First-principles data

| formula | case | theory | remark | log10 of the unblocked reaction probability per gas-surface encounter at 300 °C (no blocking by the layer) |
|---|---|---|---|---|
| surface reaction MoOCl4_ads → MoCl4_ads + O_ads on Mo(321) with 7.2 × 10¹⁴ cm⁻² of preadsorbed CO | 1.11 nm² surface supercell | harmonic transition-state theory on r2SCAN+rVV10//rev-vdW-DF2 | the same calculation in rev-vdW-DF2 missed its lab check on clean surfaces' barriers; the saddle has no imaginary mode on a rigid slab; the layer rearranges into a higher form than its reference, and a lower one may exist; any barrier to entering the layer is left out; may be too fast, as any rise to the separated fragments isn't counted; further bonds break past the saddle | 0.0 |
| the reaction CH3OH* → CH3O* + H* on Ir(111) precovered with 1.9 acac per nm² | 1.61 nm² cell, acac: acetylacetonate | harmonic transition-state theory on rev-vdW-DF2 | this method missed its lab check on clean surfaces' barriers; the barrier may be too high, as the path starts above the reactants' lowest state; any barrier to entering the layer is left out | -2.5 |
| the reaction Ru(chd)(CO)3* → Ru(CO)3* + chd* on Ru(10-15) precovered with 5.9 O per nm² | 1.69 nm² cell, chd: 1,3-cyclohexadiene | harmonic transition-state theory on r2SCAN+rVV10//rev-vdW-DF2 | the same calculation in rev-vdW-DF2 missed its lab check on clean surfaces' barriers; the barrier may be far too high, as the path may not begin at the reactant's lowest pose; the layer rearranges into a higher form than its reference, and a lower one may exist; the search may have missed a lower arrangement of the layer; DFT didn't follow the whole path; may be too fast, as any rise to the separated fragments isn't counted | 0.0 |